Calculated properties

formula  space group  functional  vacuum level difference across the freestanding monolayer [eV]
Bi2Sb2TeSe5  Pm  r2SCAN+rVV10  0.40